Calculated properties

Formula, Space group, Method, Remark, Effective mass of electrons [mₑ]
Pt2NiPdO8, P-1, rVV10, doubtful, 1.79